crystal; space group; method; formation energy per atom [eV atom⁻¹]
Pd2FeCo; Pmm2; PET-OMat-S (machine-learned potential); 0.04